Computed values

According to PET-OMAD-S (machine-learned potential), monoclinic Ga4AlN3As2 [Cm] has a K_0 of 117 GPa.
At the GGA-PBEsol level, tetragonal Pd8Cu [I4/mmm] shows a K_0 of 201 GPa.
At the MACE-MPA-0 (machine-learned potential) level, hexagonal Zn4InAlO7 [P6_3/mmc] shows a K_0 of 144 GPa.
At the r²SCAN level, hexagonal CaAu3Ni2 [P6/mmm] shows a K_0 of 125 GPa.
At the PET-OMat-S (machine-learned potential) level, HfMnRhCo [F-43m] shows a K_0 of 149 GPa.
According to GGA-PBEsol, trigonal Ti2N2Se [P-3m1] (same cell size and shape as Ti2N2S) has a K_0 of 215 GPa.
According to SOGGA, cubic Fe3As [Pm-3m] has a K_0 of 74 GPa.
According to GGA-PBEsol, beta-PdCu has a K_0 of 184 GPa.
At the PET-OMat-S (machine-learned potential) level, cubic CoCuAl [F-43m] shows a K_0 of 120 GPa.
According to PBEsol+D3(BJ), C15 ScIr2 [Fd-3m] (on the lattice of UIr2) has a K_0 of 210 GPa.
According to Stillinger-Weber (force field), monoclinic Hg4SSe2Te [C2] has a K_0 of 52 GPa.
At the MACE-MPA-0 (machine-learned potential) level, orthorhombic Cd4SSe3 [Pmm2] shows a K_0 of 41 GPa.